{"formula": "Si2H6* on rutile SnO2(110) fluorinated with 4.7 on-top and 4.7 bridging F per nm²", "case": "coverage 0.78 per nm², intact", "xc": "HSE06-D3//r2SCAN+rVV10", "remark": "not checked against measurements; the gap nearly closes, so it's sensitive to the cell and method; depends on the slab's thickness; at best metastable, as a reacted form is lower in r2SCAN+rVV10", "adsorption energy (negative if bound) [eV]": -0.40}
{"formula": "Al(C2H5)3 coadsorbed with a pre-existing acetylacetonate adlayer (1.2 acac per nm²) on an Al/Ni-terminated NiAl(110) slab", "case": "1.64 nm² cell, acac: acetylacetonate", "xc": "rev-vdW-DF2", "remark": "this method missed its lab check on clean surfaces", "adsorption energy E_ads (negative = bound) [eV]": -1.25}
{"formula": "NH2 on amorphous Ta2O5 with 4.7 OH/nm²", "case": "coverage 0.79 per nm², intact", "xc": "ωB97M-V//r2SCAN+rVV10", "remark": "not checked against measurements; one small patch, and a learned potential made the glass; the surface is metastable, as it has a lower form; at best metastable, as a reacted form is lower in r2SCAN+rVV10", "adsorption energy (negative if bound) [eV]": -0.85}
{"formula": "PH3 adsorbed on fluorinated wurtzite ZnO(0001), with 5.6 bridging F per nm²", "case": "coverage 0.92 per nm², intact", "xc": "RPBE-D3//r2SCAN+rVV10", "remark": "not checked against measurements; the slab has an unscreened polarization field; a bond of the surface opens", "adsorption energy (negative if bound) [eV]": -0.90}
{"formula": "SiCl4 adsorbate on a tetragonal WSi2(112) slab with Si termination and a pre-existing O adlayer of 2.4 atoms nm⁻²", "case": "1.24 nm² cell", "xc": "rev-vdW-DF2", "remark": "this method missed its lab check on clean surfaces; the layer rearranges into a lower form than its reference", "adsorption energy E_ads (negative = bound) [eV]": -0.44, "adsorption energy relative to that on the clean surface (positive = destabilized) [eV]": -0.03}
{"formula": "HF on F-precovered (14.4 F/nm²) Ru/Si-terminated CsCl-type RuSi(110)", "case": "0.97 nm² cell", "xc": "RPBE//rev-vdW-DF2", "remark": "the same calculation in rev-vdW-DF2 missed its lab check on clean surfaces; the surface itself rearranges; the layer rearranges into a lower form than its reference; an adsorbed state may be short-lived; the layer has a lower arrangement that the search missed; the search may have missed a lower arrangement of the layer; may include a further rebuilding of the surface; the layer is metastable", "adsorption energy E_ads (negative = bound) [eV]": 0.28}
{"formula": "AlCl adsorbed on AlCl-covered Rh(111) (initial coverage 9.9 per nm²)", "case": "1.01 nm² cell", "xc": "RPBE//rev-vdW-DF2", "remark": "the same calculation in rev-vdW-DF2 missed its lab check on clean surfaces; the layer rearranges into a higher form than its reference, and a lower one may exist", "adsorption energy E_ads (negative = bound) [eV]": -0.06, "adsorption energy relative to that on the clean surface (positive = destabilized) [eV]": 2.81}
{"formula": "CH3C(CH2)OH on the (001) face of Al/Cu-terminated η2-CuAl in the b < c < a setting", "xc": "rev-vdW-DF2", "remark": "this method missed its lab check", "adsorption energy E_ads (negative = bound) [eV]": -1.71, "energy of formation from CH4(g), H2O(g) and H2(g) [eV]": 1.64}